Simulation summary

Sn₄Zr₅(10-10) [P6₃/mcm] by r2SCAN -> energy of fluorine adsorption with the regularized-restored SCAN (r²SCAN) functional -2.864 eV
Al₂O₁₅Ti₇(0 0 1) [C2/m] by r2SCAN -> energy of fluorine adsorption with the regularized-restored SCAN (r²SCAN) functional -3.007 eV